DFT results

Ba2La3Ni3Si4 (No. 189) by PBE -> length of lattice vector a 8.937 Å, c 4.331 Å
Ti8C5 (No. 166) by PBEsol -> length of lattice vector a 6.075 Å, c 14.73 Å, ρ 4.689 g/cc, mean distance to the closest neighbouring atom 2.097 Å, shortest C–neighbor distance in the first coordination shell 2.087 Å, longest C–X distance (X = first-shell neighbor) 2.145 Å [observed: a = 6.115, c = 14.9 Å (trigonal ordered)]
TaNiGe2Si2 (No. 5), under 5 GPa pressure by PBEsol -> length of lattice vector a 4.597 Å, unit cell dimension b 8.262 Å, c 4.888 Å, ρ 8.653 g/cc, mean distance to the closest neighbouring atom 2.564 Å, average Ta-site bond length (12 nearest neighbors) 2.716 Å
Sb2RuFeO6 (No. 12) by PBE -> length of lattice vector a 5.911 Å, unit cell dimension b 5.378 Å, c 8.070 Å, ρ 6.427 g/cc, mean distance to the closest neighbouring atom 2.005 Å, β (conventional cell) 90.03 °
Ba3ZrTi2O9 (P4/mmm) by PBEsol -> length of lattice vector a 4.057 Å, c 12.07 Å, ρ 6.207 g/cc, mean distance to the closest neighbouring atom 2.156 Å, shortest Ba–neighbor distance in the first coordination shell 2.807 Å, longest Ba–X distance (X = first-shell neighbor) 2.942 Å
violarite (FeNi2S4) (Fd-3m) by PBEsol -> length of lattice vector a 9.244 Å, ρ 5.070 g/cc, mean distance to the closest neighbouring atom 2.135 Å, shortest S–neighbor distance in the first coordination shell 2.084 Å, longest S–X distance (X = first-shell neighbor) 2.265 Å [observed: a = 9.464 Å (cubic), density = 4.79 g/cm³ (violarite, calculated from cell constant and ideal composition, X-ray cell)]
SnSi2Ge3 (No. 156), uniaxial strain ε = -1% along [0001] by PBEsol -> length of lattice vector a 4.063 Å, c 9.869 Å, ρ 4.623 g/cc, mean distance to the closest neighbouring atom 2.428 Å, shortest Sn–neighbor distance in the first coordination shell 2.551 Å, longest Sn–X distance (X = first-shell neighbor) 2.622 Å
tungsten carbide (WC) (No. 186), under biaxial strain of -2% in the (0001) plane by r2SCAN -> length of lattice vector a 3.096 Å, c 12.01 Å, ρ 13.05 g/cc, mean distance to the closest neighbouring atom 1.998 Å, shortest C–neighbor distance in the first coordination shell 1.996 Å, longest C–X distance (X = first-shell neighbor) 2.054 Å [observed: unstrained WC (hexagonal, P-6m2): density = 15.77 g/cm³ (theoretical)]
MnFe2Ni (No. 123), uniaxial strain ε = -1% along [001] by LDA (remark: doubtful) -> length of lattice vector a 2.416 Å, c 6.826 Å, ρ 9.394 g/cc, mean distance to the closest neighbouring atom 2.394 Å, shortest Mn–neighbor distance in the first coordination shell 2.387 Å, longest Mn–X distance (X = first-shell neighbor) 2.416 Å
Rb4NiCr2O6 (No. 12) by PBE+U -> length of lattice vector a 9.749 Å, unit cell dimension b 6.483 Å, c 8.160 Å, β (conventional cell) 92.20 °
ordered Sn0.5Ge0.25Si0.25 (No. 115), under biaxial strain of +0.5% in the (001) plane by PBEsol -> length of lattice vector a 4.306 Å, c 6.012 Å, ρ 5.037 g/cc, mean distance to the closest neighbouring atom 2.618 Å, shortest Sn–neighbor distance in the first coordination shell 2.611 Å, longest Sn–X distance (X = first-shell neighbor) 2.641 Å
HfTa2NbC4 (No. 8), under biaxial strain of -2.25% in the (001) plane by r2SCAN -> length of lattice vector a 10.34 Å, unit cell dimension b 3.114 Å, c 5.590 Å, ρ 12.77 g/cc, mean distance to the closest neighbouring atom 2.205 Å, shortest C–neighbor distance in the first coordination shell 2.191 Å
Tm6Ni7Ga16 (No. 225) by PBE -> length of lattice vector a 12.38 Å
TiVCo2Si2 (Pmc21), +1.2% uniaxial strain along [001] by PBE -> length of lattice vector a 3.613 Å, unit cell dimension b 6.858 Å, c 6.095 Å, ρ 6.000 g/cc, mean distance to the closest neighbouring atom 2.359 Å, shortest Co–neighbor distance in the first coordination shell 2.240 Å
CoNi3Si4 (No. 146), under biaxial strain of +1% in the (0001) plane by PBE -> length of lattice vector a 6.425 Å, c 7.657 Å, ρ 6.322 g/cc, mean distance to the closest neighbouring atom 2.362 Å, shortest Co–neighbor distance in the first coordination shell 2.308 Å, longest Co–X distance (X = first-shell neighbor) 2.419 Å
Au2HgIn (No. 187), under 0.5 GPa pressure by LDA -> length of lattice vector a 4.294 Å, c 16.07 Å, ρ 13.77 g/cc, mean distance to the closest neighbouring atom 2.746 Å
MoSnS2Se2 (P-6m2), at 6 GPa by PBE+D3(BJ) -> length of lattice vector a 3.367 Å, c 11.48 Å, ρ 6.434 g/cc, mean distance to the closest neighbouring atom 2.537 Å, average Mo-site bond length (6 nearest neighbors) 2.533 Å
Li4NbO4 (I4/m) by PBE -> length of lattice vector a 7.705 Å, c 3.293 Å, ρ 3.136 g/cc, mean distance to the closest neighbouring atom 1.945 Å, shortest O–neighbor distance in the first coordination shell 1.944 Å, longest O–X distance (X = first-shell neighbor) 2.065 Å
LaScTa2O8 (No. 8), uniaxial strain ε = +1.5% along [001] by PBEsol -> length of lattice vector a 14.90 Å, unit cell dimension b 3.887 Å, c 5.570 Å, ρ 6.957 g/cc, mean distance to the closest neighbouring atom 1.982 Å, shortest Ta–neighbor distance in the first coordination shell 1.836 Å
MoAg (No. 123), under biaxial strain of -1.2% in the (001) plane by PBEsol -> length of lattice vector a 2.610 Å, c 4.550 Å, ρ 10.92 g/cc, mean distance to the closest neighbouring atom 2.610 Å, shortest Mo–neighbor distance in the first coordination shell 2.610 Å, longest Mo–X distance (X = first-shell neighbor) 2.930 Å
Na4MgAu (No. 97) by PBEsol -> length of lattice vector a 7.827 Å, c 5.396 Å, ρ 3.147 g/cc, mean distance to the closest neighbouring atom 3.052 Å, shortest Mg–neighbor distance in the first coordination shell 2.698 Å, longest Mg–X distance (X = first-shell neighbor) 2.698 Å
ordered Hf0.5Ti0.5Si (No. 26), uniaxial strain ε = +2.4% along [100] by PBEsol -> length of lattice vector a 3.785 Å, unit cell dimension b 5.093 Å, c 6.612 Å, ρ 7.362 g/cc, mean distance to the closest neighbouring atom 2.540 Å, shortest Hf–neighbor distance in the first coordination shell 2.614 Å
LiMnVO5 (No. 31) by PBE+U -> length of lattice vector a 3.627 Å, unit cell dimension b 4.610 Å, c 11.66 Å
AlB2-type HfB2 (P6/mmm) by r2SCAN -> length of lattice vector a 3.134 Å, c 3.476 Å, ρ 11.24 g/cc, mean distance to the closest neighbouring atom 2.043 Å, shortest Hf–neighbor distance in the first coordination shell 2.509 Å, longest Hf–X distance (X = first-shell neighbor) 2.509 Å [observed: a = 3.142, c = 3.475 Å (C32, B-rich), density = 11.2 g/cm³ (ceramic, bulk density)]
WAl (No. 65) by PBEsol -> length of lattice vector a 3.237 Å, unit cell dimension b 4.349 Å, c 4.284 Å, ρ 11.61 g/cc, mean distance to the closest neighbouring atom 2.685 Å
ordered In0.75Ga0.25Te0.5Se0.5 (No. 156), uniaxial strain ε = -2% along [1-100] by r2SCAN+D3(BJ) -> length of lattice vector a 4.052 Å, c 34.54 Å, ρ 5.524 g/cc, mean distance to the closest neighbouring atom 2.666 Å, shortest In–neighbor distance in the first coordination shell 2.600 Å, longest In–X distance (X = first-shell neighbor) 2.797 Å
SnGe2 (No. 156) by PBEsol -> length of lattice vector a 4.225 Å, c 10.37 Å, ρ 5.470 g/cc, mean distance to the closest neighbouring atom 2.551 Å, shortest Sn nearest-neighbor distance 2.612 Å
LaYFe2O6 (Pmc21) by PBE+U -> length of lattice vector a 7.832 Å, unit cell dimension b 5.442 Å, c 5.650 Å
ordered Hg0.25Zn0.75S (No. 156), under biaxial strain of +0.75% in the (0001) plane by PBE -> length of lattice vector a 3.958 Å, c 12.95 Å, ρ 4.960 g/cc, mean distance to the closest neighbouring atom 2.385 Å, shortest S–neighbor distance in the first coordination shell 2.349 Å, longest S–X distance (X = first-shell neighbor) 2.552 Å
K2ZrWO6 (No. 123) by PBEsol -> length of lattice vector a 4.021 Å, c 8.152 Å, ρ 5.661 g/cc, mean distance to the closest neighbouring atom 2.128 Å, shortest O–neighbor distance in the first coordination shell 1.868 Å, longest O–X distance (X = first-shell neighbor) 2.010 Å
Sr2HfSnO6 (No. 123), under 6 GPa pressure by LDA -> length of lattice vector a 5.651 Å, c 4.019 Å, ρ 7.354 g/cc, mean distance to the closest neighbouring atom 2.164 Å, shortest O–neighbor distance in the first coordination shell 1.994 Å, longest O–X distance (X = first-shell neighbor) 2.009 Å
ordered Ge0.25Si0.75C (No. 160), under 15 GPa pressure by PBEsol -> length of lattice vector a 2.858 Å, c 34.27 Å, ρ 4.212 g/cc, mean distance to the closest neighbouring atom 1.791 Å, shortest C–neighbor distance in the first coordination shell 1.713 Å, longest C–X distance (X = first-shell neighbor) 1.953 Å